DFT results

Within r2SCAN, CaLa2PdAu5In3 (space group I-4m2) is found to have an average volume per atom of 22.4 Å³/atom.

Po<sub>3</sub>Se<sub>4</sub> (space group P2/c) was studied in r2SCAN+rVV10, where its average volume per atom equals 29.5 Å³/atom.

WBO<sub>3</sub> (space group P6<sub>3</sub>/m) was studied in r2SCAN+U, where its average volume per atom equals 11.8 Å³/atom.

Within r2SCAN, the lithium titanium oxide LiTiO<sub>2</sub> (space group Fd-3m) is found to have an average volume per atom of 9.0 Å³/atom.

In2BiTe (space group P4/mmm) was studied in r2SCAN+rVV10, where its average volume per atom equals 29.8 Å³/atom.

Within r2SCAN+rVV10, Na<sub>2</sub>TiOS<sub>2</sub> (space group P2<sub>1</sub>/c) is found to have an average volume per atom of 20.1 Å³/atom.

Within r2SCAN, the nickel manganese nitride NiMn<sub>4</sub>N<sub>5</sub> (space group I4/m) is found to have an average volume per atom of 9.0 Å³/atom.

Within r2SCAN, the zirconium silicide Zr<sub>2</sub>Si<sub>3</sub> (space group Pmmn) is found to have an average volume per atom of 17.1 Å³/atom.